Computed values

With r2SCAN on r2SCAN+rVV10 geometries, we obtain for a C atom (in C8H20HfO4; bonded to 3 H and C; C-C 1.52 Å; one of 3 alike) of reacted Hf(OEt)4 (split into C6H15HfO3 (on O) and C2H5O (on Si)) on SiO2 (amorphous, 4.1 surface OH per nm²) (θ = 0.34 nm⁻²) (remark: one small patch, and a learned potential made the glass; the surface is metastable, as it has a lower form; other products may be lower) a Bader charge on C in the ground state of 0.10 e, a Bader charge of C with the core hole (hole charge included) of -1.12 e, a Bader electron gain ΔN of the adsorbate in response to core ionization (overestimates the transferred charge) of 0.04 and a max–min spread in initial-state C 1s chemical shifts among like atoms of 0.46 eV.

Calculations on the reaction CH3C(C)C(C)CH2* → CH2C(C)C(C)CH2* + H* on Ru(10-15) with RPBE//rev-vdW-DF2 yield an activation energy from the adsorbed reactant of 1.03 eV.

Calculations on an O atom (bonded to 1 Ga and 2 Zn at 1.79 to 1.94 Å) in non-crystalline InGaZnO4 (pristine structure from quench run 8) with HSE06 on r2SCAN geometries (remark: such values missed their lab check; a learned potential made the glass; the sign means little, as η is near 1) yield a C_Q(¹⁷O) of -3.15 MHz.